Simulation summary

| crystal | symmetry | system | functional | maximum atom-resolved spin moment [μ_B] |
|---|---|---|---|---|
| NiTa2Cl12 | P-1 | - | B1WC | 1.585 |
| BaCaMnO4 | I4mm | +1% uniaxial strain along [001] | HSE06 | 2.704 |